First-principles data

compound; system; theory; remark; EB(Cu 2p3/2) (EF = 0, calibrated to one experimental line) [eV]; Cu 2p3/2 core-level shift with respect to the substrate line [eV]
bare Cu(111); "surface Cu atom (bonded to 9 Cu, and to O of the adsorbate; 0.1 Å above the adsorbate-free surface's top heavy atom) beside reacted SOCl2 (split into OS (on Cu) and 2 × Cl (on Cu)), coverage 1.14 per nm²"; PBEsol ΔSCF on r2SCAN+rVV10 geometries; other products may be lower; 932.52; -0.29